DFT results

| Crystal | Space group | Case | Theory | Result |
|---|---|---|---|---|
| WMoP2As2 | Cm | neutral As-on-W antisite, 36-atom cell, from the pure elements | PET-OMAD-S (machine-learned potential) | formation enthalpy 2.64 eV |
| GeSiW | #65 | (100) surface plane, 9.3 Å film | r2SCAN meta-GGA | vacuum work function 4.44 eV |